r²SCAN run on BaSi6 (Cmcm, #63), neutral native Si interstitial, supercell size: 28 atoms finished: density of states within about 0.4 eV of the Fermi level = 0.320 states/eV per atom
LDA (VWN) run on AgCuAu2Sn2 (Immm, #71), (001)-oriented surface, 13.5-Å-thick slab (remark: doubtful: it includes the strain energy of another functional's geometry) finished: surface energy = 0.9 J/m2
HISS run on Sr2MgBi2 (Cmc21, #36), (110)-oriented surface, 18.8-Å-thick slab finished: calculated band gap = 1.0 eV
r²SCAN+SOC run on AgInSn3 (C2/m, #12), (001)-oriented surface, 5.8-Å-thick slab finished: work function = 4.3 eV
HSE06 run on SrSi2-type barium disilicide, N replacing Si, sublattice concentration 1/32 (remark: doubtful: a missing or small moment may come from starting with too little spin, or none) finished: calculated gap between filled and empty levels = 0.000 eV
PBEsol0 run on NaAgInGaTe4 (I-4, #82) finished: calculated band gap = 1.5 eV
PET-MAD-S 1.6 (machine-learned potential) run on Pd5Ag2CuAuSn3 (Cm, #8) finished: volume = 17 Å³/atom
r²SCAN+rVV10 run on V6MnIn (Pm-3, #200), Zn replacing Mn, sublattice concentration 1/4 finished: substitution energy = -0.1 eV
HSE06 run on MnFe2Co2 (P3m1, #156) finished: density of states within about 0.4 eV of the Fermi level = 0.450 states/eV per atom, spin polarisation near the Fermi level = -46.41 %, largest spin moment on one atom = 3.983 μB
PBEsol+SOC run on Ba3SrNb2O9 (P-3m1, #164), Mg replacing Nb, sublattice concentration 1/4 finished: net spin moment of the cell = 3 μB, largest spin moment on one atom = 0.775 μB, largest orbital moment on one atom, in size = 0.002 μB
PBEsol run on LaCu4In (F-43m, #216), neutral vacancy on the La sublattice, supercell size: 24 atoms finished: calculated gap between filled and empty levels = 0.000 eV
r²SCAN run on InPd4Bi3 (Imm2) finished: density = 11.06 g/cm³, mean distance to the nearest neighbour = 2.786 Å, lattice constant a = 4.227 Å, lattice constant b = 11.51 Å, lattice constant c = 7.206 Å, mean distance from Bi to its 6 nearest neighbours = 2.831 Å
r²SCAN run on K4CdBr6 (R-3c, #167), neutral vacancy on the K sublattice (6-fold site), 44-atom supercell, referenced to the pure elements finished: formation energy = 5.0 eV
DD-RSH-CAM run on Na3InP2O8 (C2/m, #12), neutral vacancy on the O sublattice (site 1 of 3), supercell size: 42 atoms finished: calculated widest gap near the Fermi level = 6.614 eV, calculated gap between filled and empty levels = 6.614 eV
r²SCAN run on V4Co5Sb5 (I-4, #82), Zr replacing vanadium, sublattice concentration 1/8 finished: lattice constant a = 9.096 Å, lattice constant c = 5.788 Å, mean distance from the doped site to its 4 nearest neighbours = 2.560 Å, change in volume per atom = 2.279 %
HSE06 run on Sc2IrCoGa4 (Amm2), (010) surface, 4.1 Å film finished: work function = 4.2 eV
PBEsol run on In5P2Sb3 (Immm), (010) surface, 8.7 Å film finished: surface energy = 0.4 J/m2
HSE06 run on TaW2Mo (Fm-3m) finished: calculated band gap = 0.0 eV
PBEsol run on Ta5Mo4Ni (P4/mmm, #123), (101)-oriented surface, 9.4-Å-thick slab finished: calculated band gap = 0.0 eV
LDA run on ordered HgSe0.5Te0.5 (P-4m2, #115), (100)-oriented surface, 15.7-Å-thick slab finished: ionization energy = 5.1 eV
PET-OMAD-S (machine-learned potential) run on HfW4O12 (I4/mmm, #139), Nb replacing W, sublattice concentration 1/16 finished: substitution energy = -2.1 eV
BEEF-vdW run on CdSnS2 (P4/mmm, #123), neutral antisite S on the Sn sublattice, 32-atom supercell, referenced to the pure elements (remark: doubtful: it includes the strain energy of another functional's geometry) finished: formation energy = 2.1 eV
HISS run on La2YRhPd2Sn3, slab cut parallel to the (010) plane, ~13 Å slab cut parallel to {10-10} of the hexagonal parent structure, with Lu occupying the outermost La sites finished: density of states within about 0.2 eV of the Fermi level = 0.410 states/eV per atom
r²SCAN+SOC run on TiAu2Zn2 (Cmcm, #63) finished: volume = 16 Å³/atom
HSE06 run on Hf6MnZn5 (Immm), (001) surface, 13.7 Å film (remark: doubtful: it includes the strain energy of another functional's geometry) finished: surface energy = 1.9 J/m2
LDA run on NbW3CN3 (P-6m2, #187), Sb replacing W, sublattice concentration 1/9 (remark: doubtful: it includes the strain energy of another functional's geometry) finished: substitution energy = 4.8 eV
optB86b-vdW run on magnesium silicide (Pnma, #62), Cu replacing Mg (12-fold site), sublattice concentration 1/16 finished: density of states within about 0.4 eV of the Fermi level = 0.252 states/eV per atom
PET-OMAD-S (machine-learned potential) run on Ta2Nb4CN5 (C2/m) finished: volume = 11 Å³/atom
DD-r²SCANH run on Cu2SnCl6 (R3), Pb substituting for Cu (site 2 of 2), 1 in 8 finished: calculated widest gap near the Fermi level = 1.922 eV, net spin moment of the cell = 1 μB, largest spin moment on one atom = 0.306 μB
r²SCAN+SOC run on CsCl-type LaAg, In replacing Ag, sublattice concentration 1/16 finished: density of states within about 0.4 eV of the Fermi level = 0.979 states/eV per atom
HSE06 run on NaAgGa2Se4 (I-4, #82) finished: volume = 26 Å³/atom
HSE06 run on Pb3Sn2HgSe6 (P-1, #2) finished: density of states within about 0.4 eV of the Fermi level = 0.082 states/eV per atom